Simulation summary

At the r²SCAN level, a (110)-oriented fluorite-type SrCl$_2$ surface [Fm$\bar{3}$m] shows a surface energy of 0.3 J m-2.